According to HSE06 ΔSCF on r2SCAN+rVV10 geometries, a surface C atom (bonded to 3 H, and to N of the adsorbate; 0.5 Å above the adsorbate-free surface's top heavy atom) beside reacted aniline (split into C7H9N (with CH3 from the slab, with no bond to the surface) and H (on O)) on OCH3-terminated α-cristobalite SiO2(101) (4.9 OCH3/nm²) (θ = 0.61 nm⁻²) (remark: its lab check passed, but had no case like this; other products may be lower) has a C 1s binding energy (referenced to the vacuum level of the adsorbate-free surface, calibrated to one measured line) of 290.43 eV.

According to PBEsol ΔSCF on r2SCAN+rVV10 geometries, a C atom (in C3H8HfN; bonded to 3 H and N) of the adsorbed product of the step O-H* + (O)2Hf(NEtMe)2* → (O)3Hf(NEtMe)* + HNEtMe (earlier: Hf(NEtMe)4 binds at O-H and loses NEtMe as HNEtMe, then the grafted group loses NEtMe as HNEtMe to another O-H) on hydroxylated monoclinic HfO2(001), with 7.6 bridging OH per nm² (coverage 0.95 per nm²) (remark: its lab check passed, but had no case like this; the product may have lower forms) has a C 1s binding energy (referenced to the vacuum level of the adsorbate-free surface, calibrated to one measured line) of 290.83 eV.